Calculated properties

Formula, Space group, Theory, Result
Np2 Pd1 Rb1 Se4, Cmcm, r²SCAN+rVV10, spontaneous magnetization 0.38 T; spin polarization of the density of states at the Fermi level 54 %
Cl6 K2 Re1, P4/mnc, r²SCAN+rVV10 shifted to the HSE06 gap, photon energy at which the direct absorption coefficient reaches 1 μm⁻¹ 3.25 eV; computed offset of the absorption onset above the band gap 0.50 eV; photon energy at which the direct absorption coefficient reaches 10 μm⁻¹ 3.31 eV; direct contribution to the absorption coefficient at 589 nm 0.00 per μm; photovoltaic efficiency limit of a 0.5 μm film from direct optical transitions 1.4 %